Simulation summary

When neutral Mo on the Nb site (site 2 of 2) in TaNb2MoS8 (tantalum niobium molybdenum sulfide) (Pmm2, No. 25) (24-atom supercell) is calculated with OFR2, the near-Fermi-level density of states (DOS, window half-width ≈ 0.4 eV) is 0.550 states/eV per atom.
When neutral Ti on the In site in Ti3Au2In intermetallic (P4/mmm, No. 123) (24-atom supercell) is calculated with TASK, the near-Fermi-level density of states (DOS, window half-width ≈ 0.4 eV) is 0.660 states/eV per atom, the spin polarization P close to the Fermi level is 17.00 % and the highest spin magnetic moment among all atomic sites is 1.282 Bohr magnetons.
When an Al atom occupying a Cr lattice site in BaCrS3 (barium chromium sulfide) (P6_3/mmc, No. 194) (sublattice concentration 1/6) is calculated with DFT (r2SCAN), the near-Fermi-level density of states (DOS, window half-width ≈ 0.4 eV) is 0.600 states/eV per atom, the spin polarization P close to the Fermi level is 57.40 %, the total spin magnetic moment of the cell is 9.315 Bohr magnetons and the highest spin magnetic moment among all atomic sites is 2.436 Bohr magnetons.
When Ca2Pd3Si (R-3m) is calculated with hybrid DFT (HSE06), the near-Fermi-level density of states (DOS, window half-width ≈ 0.4 eV) is 0.235 states/eV per atom, the GH is 36.46 GPa, the Hill Young's modulus EH is 97.23 GPa, the elastic stiffness constant C11 is 160.1 GPa, the elastic stiffness constant C12 is 59.54 GPa and the elastic stiffness constant C13 is 62.73 GPa.
We ran OFR2 on a Cu atom occupying an Ag lattice site (5-fold site) in Ba2Ag3GaAl4 intermetallic (P-4m2, No. 115) (16.7% Cu doping) (remark: doubtful: this method may have relaxed the cell to another structure than the given one) and found that its near-Fermi-level density of states (DOS, window half-width ≈ 0.4 eV) is 0.563 states/eV per atom.
When a Pd atom occupying a Ni lattice site in ZrNiAuAl intermetallic (P-6m2, No. 187) (sublattice concentration 1/8) is calculated with hybrid DFT (HSE06), the near-Fermi-level density of states (DOS, window half-width ≈ 0.4 eV) is 0.335 states/eV per atom.
When a Cu atom occupying a Pd lattice site in Zr3PtPd2Al3 intermetallic (P31m, No. 157) (sublattice concentration 1/6) is calculated with SG4, the near-Fermi-level density of states (DOS, window half-width ≈ 0.4 eV) is 0.668 states/eV per atom.
When neutral Nb on the W site (site 1 of 2) in NbWS4 (niobium tungsten sulfide) (R3m, No. 160) (36-atom supercell) is calculated with vdW-DF3-opt2, the near-Fermi-level density of states (DOS, window half-width ≈ 0.4 eV) is 0.469 states/eV per atom.